First-principles data

Formula & Symmetry & System & Method & Result \\
\hline
TiAl & P-6m2 & 1 + 1 superlattice & DFT-PBEsol & bulk resistivity × MFP, basal plane 6.692 10⁻¹⁶ Ω m²; c-axis resistivity–mean free path product 12.04 10⁻¹⁶ Ω m²; spin polarization near E_F -2.71 % \\
white tin (elemental tin) & - & at a pressure of 8 GPa & DFT-PBEsol & bulk resistivity × MFP, basal plane 7.493 10⁻¹⁶ Ω m²; c-axis resistivity–mean free path product 8.433 10⁻¹⁶ Ω m² \\
Cu & Fm-3m & +1% uniaxial strain along [111] & PBE+D3 & bulk resistivity × MFP, basal plane 6.551 10⁻¹⁶ Ω m²; c-axis resistivity–mean free path product 6.596 10⁻¹⁶ Ω m²; strain energy 0.657 meV/atom; uniaxial stress (tension positive) 1.965 GPa \\
B1 tantalum(IV) carbide & - & biaxial ε_∥ = -0.5%, (001) plane & DFT-r2SCAN & bulk resistivity × MFP, basal plane 6.903 10⁻¹⁶ Ω m²; c-axis resistivity–mean free path product 6.999 10⁻¹⁶ Ω m²; strain energy 1.550 meV/atom; direction-averaged in-plane stress σ_ip (positive for tension) -4.540 GPa \\
trigonal TaHf2C2N & P-3m1 & - & DFT-PBEsol & bulk resistivity × MFP, basal plane 10.07 10⁻¹⁶ Ω m²; c-axis resistivity–mean free path product 16.47 10⁻¹⁶ Ω m²; Hill-averaged Poisson ratio 0.216; polycrystalline longitudinal elastic wave velocity v_l 6.350 km/s; aggregate shear-wave velocity V_S 3.824 km/s; θ_D from the mean sound velocity 557.5 K \\
trigonal TaWCSi & P3m1 & cell parameters taken from WMoCSi & DFT-r2SCAN & bulk resistivity × MFP, basal plane 12.55 10⁻¹⁶ Ω m²; c-axis resistivity–mean free path product 10.61 10⁻¹⁶ Ω m² \\
fluorite-type NbH2 & Fm-3m & -2.4% uniaxial strain along [001] & DFT-r2SCAN & bulk resistivity × MFP, basal plane 7.645 10⁻¹⁶ Ω m²; c-axis resistivity–mean free path product 9.325 10⁻¹⁶ Ω m²; strain energy 2.794 meV/atom; uniaxial stress (tension positive) -4.714 GPa \\
Y2C & R-3m & at 4.5 GPa & DFT-PBEsol & bulk resistivity × MFP, basal plane 13.74 10⁻¹⁶ Ω m²; c-axis resistivity–mean free path product 24.96 10⁻¹⁶ Ω m² \\
hexagonal Na (elemental sodium) & P63/mmc & - & RPBE & bulk resistivity × MFP, basal plane 14.64 10⁻¹⁶ Ω m²; c-axis resistivity–mean free path product 14.69 10⁻¹⁶ Ω m² \\
trigonal Nb2C (niobium hemicarbide) & P-3m1 & at a pressure of 6 GPa & DFT-PBEsol & bulk resistivity × MFP, basal plane 16.88 10⁻¹⁶ Ω m²; c-axis resistivity–mean free path product 16.61 10⁻¹⁶ Ω m² \\
rhombohedral Ca2N (calcium subnitride) & R-3m & at a pressure of 3 GPa & DFT-PBEsol & bulk resistivity × MFP, basal plane 20.74 10⁻¹⁶ Ω m²; c-axis resistivity–mean free path product 176.1 10⁻¹⁶ Ω m² \\
RuAgRh2 & P3m1 & - & DFT-PBEsol & bulk resistivity × MFP, basal plane 5.412 10⁻¹⁶ Ω m²; c-axis resistivity–mean free path product 9.960 10⁻¹⁶ Ω m² \\
hexagonal tantalum diboride & - & - & DFT-PBEsol & bulk resistivity × MFP, basal plane 5.782 10⁻¹⁶ Ω m²; c-axis resistivity–mean free path product 5.597 10⁻¹⁶ Ω m² \\
hexagonal TaHfN2 & P-6m2 & - & DFT-r2SCAN & bulk resistivity × MFP, basal plane 19.78 10⁻¹⁶ Ω m²; c-axis resistivity–mean free path product 8.208 10⁻¹⁶ Ω m² \\
cubic lanthanum dihydride & - & biaxial ε_∥ = +3%, (001) plane & DFT-r2SCAN & bulk resistivity × MFP, basal plane 18.31 10⁻¹⁶ Ω m²; c-axis resistivity–mean free path product 16.49 10⁻¹⁶ Ω m²; strain energy 7.557 meV/atom; direction-averaged in-plane stress σ_ip (positive for tension) 2.698 GPa \\
hexagonal PdLi & P-6m2 & - & DFT-PBE & bulk resistivity × MFP, basal plane 9.503 10⁻¹⁶ Ω m²; c-axis resistivity–mean free path product 33.48 10⁻¹⁶ Ω m² \\
cubic zirconium(III) nitride & - & biaxial ε_∥ = -1%, (001) plane & DFT-PBEsol & bulk resistivity × MFP, basal plane 6.488 10⁻¹⁶ Ω m²; c-axis resistivity–mean free path product 6.643 10⁻¹⁶ Ω m²; strain energy 4.883 meV/atom; direction-averaged in-plane stress σ_ip (positive for tension) -6.897 GPa \\
tetragonal CdTi & P4/nmm & - & DFT-r2SCAN & bulk resistivity × MFP, basal plane 14.12 10⁻¹⁶ Ω m²; c-axis resistivity–mean free path product 21.03 10⁻¹⁶ Ω m² \\
NiAs-type SnCu & P63/mmc & +1.2% biaxial strain in the (0001) plane & DFT-r2SCAN & bulk resistivity × MFP, basal plane 8.681 10⁻¹⁶ Ω m²; c-axis resistivity–mean free path product 10.39 10⁻¹⁶ Ω m²; strain energy 3.066 meV/atom; direction-averaged in-plane stress σ_ip (positive for tension) 2.232 GPa \\
ε-zirconium(II) hydride & - & at a pressure of 4 GPa & DFT-PBEsol & bulk resistivity × MFP, basal plane 19.96 10⁻¹⁶ Ω m²; c-axis resistivity–mean free path product 18.41 10⁻¹⁶ Ω m² \\
hcp elemental lithium & - & - & DFT-r2SCAN & bulk resistivity × MFP, basal plane 9.650 10⁻¹⁶ Ω m²; c-axis resistivity–mean free path product 10.09 10⁻¹⁶ Ω m² \\
hexagonal close-packed elemental magnesium & - & biaxial ε_∥ = +1.5%, (0001) plane & DFT-r2SCAN & bulk resistivity × MFP, basal plane 10.80 10⁻¹⁶ Ω m²; c-axis resistivity–mean free path product 10.28 10⁻¹⁶ Ω m²; direction-averaged in-plane stress σ_ip (positive for tension) 1.240 GPa \\
trigonal AgAl & P3m1 & - & DFT-r2SCAN & bulk resistivity × MFP, basal plane 11.62 10⁻¹⁶ Ω m²; c-axis resistivity–mean free path product 13.87 10⁻¹⁶ Ω m² \\
AgCd & Pm-3m & -1.2% uniaxial strain along [111] & DFT-r2SCAN & bulk resistivity × MFP, basal plane 9.126 10⁻¹⁶ Ω m²; c-axis resistivity–mean free path product 8.913 10⁻¹⁶ Ω m²; strain energy 0.906 meV/atom; uniaxial stress (tension positive) -1.419 GPa \\